DFT-PBEsol gives LaTe2 (space group #12) (+1.5% [100] uniaxial strain) (remark: without LO-TO splitting) a highest zone-center phonon frequency of 151 cm⁻¹.